{"formula": "Ge2ScGaTe5", "sg": "P3m1, #156", "xc": "rVV10", "ΔHf [eV/atom]": -0.41}
{"formula": "corundum-type dititanium trioxide", "sg": "R-3c, #167", "case": "+2% biaxial strain in the (10-10) plane", "xc": "GFN1-xTB (tight binding)", "electronic density of states near the Fermi level (within about 0.2 eV) [states/eV per atom]": 1.900, "E(ε) − E(0) [meV atom⁻¹]": 5.882, "avg. in-plane stress (+ = tension) [GPa]": 4.112}
{"formula": "Co4InFeO7", "sg": "P6_3/mmc, #194", "xc": "r²SCAN", "largest local magnetic moment (spin contribution) [Bohr magnetons]": 4.040}
{"formula": "cubic zinc telluride", "case": "-0.75% biaxial strain in the (001) plane", "experiment": "unstrained ZnTe (F-43m): band gap 2.3 eV (300 K)", "xc": "GLLB-SC", "calculated energy band gap [eV]": 1.77}